| formula | space group | case | functional | remark | result |
|---|---|---|---|---|---|
| monoclinic HfO₂ | P2₁/c, monoclinic | sulfur–lanthanum defect pair (S_{O}–La_{Hf}), charge 0, spin 1/2, on the O site with 3 Hf at a mean 2.08 Å, about C1 symmetry, nucleus: Hf with 6 O at 2.04 to 2.24 Å and 1 S at 2.45 Å, 2.45 Å from the atom with the most spin | hybrid DFT (HSE06) | this charge is never the stable one | N↑ − N↓ in the atom's Voronoi cell 0.010 electrons; PAW-sphere p spin population of the atom 0.001 electrons; atomic d spin population ρd (PAW sphere) 0.006 electrons |
| 4H-SiC | P63mc | F on C's site next to Ga on Si's site, 4H polytype, charge +1, spin 1/2, on the hexagonal site of Si and the quasi-cubic site of C, about C1 symmetry, nucleus: Si with 3 C at 1.85 to 1.86 Å, with the most spin | hybrid DFT (HSE06) | this charge is never the stable one | N↑ − N↓ in the atom's Voronoi cell 0.400 electrons; site-projected net spin of s character (PAW sphere) 0.030 electrons; PAW-sphere p spin population of the atom 0.167 electrons; atomic d spin population ρd (PAW sphere) 0.002 electrons |
| diamond cubic Si | Fd-3m | Au on Si's site next to In on Si's site, charge -1, spin 1/2, about Cs symmetry, nucleus: In with 3 Si at 2.53 to 2.54 Å and 1 Au at 2.74 Å, part of the defect, 3.84 Å from the atom with the most spin | PBEsol on HSE06 geometries | - | N↑ − N↓ in the atom's Voronoi cell 0.014 electrons |